{"formula": "Zr3IrN", "sg": "Cmcm", "case": "neutral iridium vacancy (VIr), 30-atom cell, from the pure elements", "xc": "r²SCAN+SOC", "remark": "doubtful: it includes the strain energy of another functional's geometry", "defect formation energy [eV]": 3.2}
{"formula": "Mn2AlGa5", "sg": "C222", "xc": "BLYP", "remark": "doubtful: it includes the strain energy of another functional's geometry", "enthalpy of formation [eV per atom]": 0.1}
{"formula": "CsOsNO3", "sg": "Pnma", "case": "fluorine substitutional on oxygen (FO) (3-fold site), 1 in 12", "xc": "hybrid DFT (HSE06)", "remark": "doubtful", "calculated max. energy gap near E_F [eV]": 2.594}
{"formula": "Hf5MoCu2", "sg": "Fmmm", "xc": "DFT (PBEsol)", "remark": "doubtful: the cells may differ in a second way, such as a distortion that only some of them made, so their differences needn't come from the stated change", "volume per atom [Å3/atom]": 18}
{"formula": "(101)-oriented W5Mo4 surface", "sg": "I4/mmm", "case": "11.9 Å film", "xc": "r²SCAN+SOC", "density of states within about 0.2 eV of the Fermi energy [states/eV per atom]": 0.700}
{"formula": "(010)-oriented Ag2SnTe3 surface", "sg": "Fdd2", "case": "6.8 Å film", "xc": "DFT (PBEsol)", "surface energy γ [J/m^2]": 0.3}
{"formula": "SrPt2CuSi2", "case": "thin film exposing the (10-10) face, about 11 Å thick (on the ordered crystal's own axes), with Co for the outermost Pt", "xc": "hybrid DFT (HSE06)", "magnetization M [Bohr magnetons per atom]": 0.2}
{"formula": "FePt4Pd4", "sg": "I4/mmm", "xc": "DFT (r2SCAN)", "lattice parameter a [Å]": 8.290, "c [Å]": 3.903, "mass per unit volume [g/cm3]": 15.62, "nearest-neighbor distance averaged over all atoms [Å]": 2.716, "average distance from Pt to its 12 nearest neighbors [Å]": 2.757}
{"formula": "Nb2Pt3S8Se2", "sg": "P-3m1", "case": "neutral platinum vacancy (VPt) (next to 6 Se), 45-atom cell", "xc": "rVV10", "remark": "doubtful: the cells may differ in a second way, such as a distortion that only some of them made, so their differences needn't come from the stated change", "density of states within about 0.4 eV of the Fermi energy [states/eV per atom]": 0.378}
{"formula": "Ca2Al2O5", "sg": "Fmmm", "xc": "HSEsol", "calculated max. energy gap near E_F [eV]": 5.045, "calculated energy of the lowest unoccupied state relative to the highest occupied state [eV]": 5.045}
{"formula": "Cu3P2O8", "sg": "R3", "case": "neutral oxygen vacancy (VO) (2-fold site), 26-atom cell", "xc": "r²SCAN+rVV10", "remark": "not the ground state", "net spin magnetic moment per cell [μB]": 6, "maximum local spin moment [μB]": 0.700}
{"formula": "Cr2CoB2", "sg": "P4/mbm", "case": "(101) surface, 9.1 Å film", "xc": "hybrid DFT (HSE06)", "calculated band gap [eV]": 0.0}
{"formula": "(001)-oriented ScZr2P surface", "sg": "Cmcm", "case": "12.5 Å film", "xc": "hybrid DFT (HSE06)", "calculated band gap [eV]": 0.0}
{"formula": "RaThN2", "sg": "P63/mmc", "case": "neutral thorium-on-radium antisite defect (ThRa), 32-atom cell, from the pure elements", "xc": "PET-MAD-S 1.6+D3(BJ) (machine-learned potential)", "defect formation energy [eV]": -1.6}
{"formula": "(11-20)-oriented Hf2S surface", "sg": "P-3m1", "case": "8.5 Å film", "xc": "HISS+SOC", "calculated band gap [eV]": 0.0}
{"formula": "Nb3Rh7", "sg": "P-1", "case": "neutral nitrogen at an interstitial site (N_{i}), 30-atom cell", "xc": "HISS", "density of states within about 0.4 eV of the Fermi energy [states/eV per atom]": 0.437}
{"formula": "(110)-oriented FrZnI3 surface", "sg": "Cmc21", "case": "14.5 Å film", "xc": "DFT (PBEsol)", "surface energy γ [J/m^2]": 0.1}
{"formula": "Cu2Sb-type MnAlGe", "sg": "P4/nmm", "case": "vanadium substitutional on manganese, 1 in 8", "xc": "HSE12s", "density of states within about 0.4 eV of the Fermi energy [states/eV per atom]": 0.273, "spin polarization around the Fermi energy [%]": -21.47, "net spin magnetic moment per cell [μB]": 25.17, "maximum local spin moment [μB]": 3.918}
{"formula": "Ti4RuIr7Al4", "sg": "Amm2", "case": "middle pair", "xc": "hybrid DFT (HSE06)", "density of states within about 0.4 eV of the Fermi energy [states/eV per atom]": 0.220}
{"formula": "MgHf2O5", "sg": "Cmcm", "case": "(001) surface, 15.5 Å film", "xc": "HSE06@PBE", "EA [eV]": 1.5}
{"formula": "MoPd6Al", "sg": "P4/mmm", "case": "tungsten substitutional on molybdenum (WMo), 1 in 4", "xc": "rMS-RPBEl", "remark": "doubtful: it includes the strain energy of another functional's geometry", "substitution energy [eV]": 0.0}
{"formula": "(100)-oriented Ba2Ca2SbBiS surface", "sg": "I4mm", "case": "10.4 Å film", "xc": "rev-vdW-DF2", "valence band maximum below the vacuum level [eV]": 3.0}
{"formula": "(110)-oriented Hf3Mn2Ag surface", "sg": "P4/mmm", "case": "6.6 Å film", "xc": "WC", "magnetization M [Bohr magnetons per atom]": 0.4}
{"formula": "Hg2SSe", "sg": "P3m1", "xc": "PBE0", "calculated max. energy gap near E_F [eV]": 0.991, "calculated energy of the lowest unoccupied state relative to the highest occupied state [eV]": 0.991}
{"formula": "cubic Laves phase Mg2Th", "case": "neutral magnesium-on-thorium antisite defect (MgTh), 24-atom cell", "xc": "MS-PBEl", "density of states within about 0.4 eV of the Fermi energy [states/eV per atom]": 0.942}
{"formula": "SnGe5", "sg": "P21/m", "case": "(010) surface, 8.2 Å film, hydrogen-capped", "xc": "DFT (LDA)", "valence band maximum below the vacuum level [eV]": 4.5}
{"formula": "AgBiF4", "sg": "I41md", "xc": "BLYP", "m_e* [m0]": 2.18}
{"formula": "(110)-oriented Fe2CoGe surface", "sg": "F-43m", "case": "6.0 Å film", "xc": "hybrid DFT (HSE06)", "remark": "doubtful: it includes the strain energy of another functional's geometry", "surface energy γ [J/m^2]": 1.2}
{"formula": "Y3PdAl3Si2", "sg": "P-62m", "xc": "DFT (PBEsol)", "lowest zone-center optical phonon frequency (negative if imaginary) [cm⁻¹]": 120.1}
{"formula": "(001)-oriented orthorhombic YCrO3 surface", "case": "5.2 Å film", "xc": "PBEsol+U", "remark": "not the ground state", "magnetization M [Bohr magnetons per atom]": 0.6}
{"formula": "Ga4N3P", "sg": "Pm", "xc": "hybrid DFT (HSE06)", "calculated max. energy gap near E_F [eV]": 0.453, "calculated energy of the lowest unoccupied state relative to the highest occupied state [eV]": 0.453}
{"formula": "NiZnAs", "sg": "F-43m", "case": "indium substitutional on zinc (InZn), 1 in 8", "xc": "DFT (LDA)", "density of states within about 0.4 eV of the Fermi energy [states/eV per atom]": 0.382}